| Crystal | Space group | Functional | Remark | Result |
|---|---|---|---|---|
| Co4NiPtGa6 | I4/mmm | r²SCAN | - | electronic density of states near the Fermi level (within about 0.4 eV) 0.381 states/eV per atom; highest zone-center phonon frequency of the computed cell 287.3 cm⁻¹ |
| ordered Ba2Sb0.25P0.75 | Amm2 | LDA | doubtful | electronic density of states near the Fermi level (within about 0.4 eV) 0.643 states/eV per atom |